{"compound": "gaseous LaCl2(NEt2)", "system": "name: dichloro(diethylamido)lanthanum", "method": "ωB97M-V without VV10//ωB97X-D3(BJ)", "remark": "not checked against measurements", "static isotropic electronic polarizability α_iso [Å³]": 19.9}
{"compound": "gaseous MgCp(tBu)", "system": "name: (tert-butyl)(cyclopentadienyl)magnesium", "method": "ωB97M-V without VV10//ωB97X-D3(BJ)", "remark": "not checked against measurements", "static isotropic electronic polarizability α_iso [Å³]": 19.2}
{"compound": "gaseous MoCl4(thf)2", "system": "name: tetrachlorobis(tetrahydrofuran)molybdenum", "method": "ωB97M-V without VV10//ωB97X-D3(BJ)", "remark": "not checked against measurements", "static isotropic electronic polarizability α_iso [Å³]": 30.7}
{"compound": "gaseous Ge(OH)(iPr-amd)", "system": "name: (N,N'-diisopropylacetamidinato)(hydroxo)germanium", "method": "ωB97M-V without VV10//ωB97X-D3(BJ)", "remark": "not checked against measurements", "static isotropic electronic polarizability α_iso [Å³]": 22.6}
{"compound": "gaseous Fe(acac)3", "system": "name: tris(acetylacetonato)iron", "method": "ωB97M-V without VV10//ωB97X-D3(BJ)", "remark": "not checked against measurements", "static isotropic electronic polarizability α_iso [Å³]": 36.9}
{"compound": "gaseous Y(vinyl)3", "system": "name: trivinylyttrium", "method": "ωB97M-V without VV10//ωB97X-D3(BJ)", "remark": "not checked against measurements", "static isotropic electronic polarizability α_iso [Å³]": 16.6}
{"compound": "gaseous Pt(CO)2(PMe3)", "system": "name: dicarbonyl(trimethylphosphine)platinum", "method": "ωB97M-V without VV10//ωB97X-D3(BJ)", "remark": "not checked against measurements", "static isotropic electronic polarizability α_iso [Å³]": 19.9}
{"compound": "gaseous GeMe3(dmp)", "system": "name: (3-dimethylaminopropyl)trimethylgermane", "method": "ωB97M-V without VV10//ωB97X-D3(BJ)", "remark": "not checked against measurements", "static isotropic electronic polarizability α_iso [Å³]": 20.9}
{"compound": "gaseous Zr(NMe2)3(SMe)", "system": "name: tris(dimethylamido)(methanethiolato)zirconium", "method": "ωB97M-V without VV10//ωB97X-D3(BJ)", "remark": "not checked against measurements", "static isotropic electronic polarizability α_iso [Å³]": 27.6}
{"compound": "gaseous NiMe2(tmeda)", "system": "name: dimethyl(tetramethylethylenediamine)nickel", "method": "ωB97M-V without VV10//ωB97X-D3(BJ)", "remark": "not checked against measurements", "static isotropic electronic polarizability α_iso [Å³]": 22.1}
{"compound": "gaseous Fe(CO)4(N2)", "system": "name: tetracarbonyl(dinitrogen)iron", "method": "ωB97M-V without VV10//ωB97X-D3(BJ)", "remark": "not checked against measurements", "static isotropic electronic polarizability α_iso [Å³]": 15.5}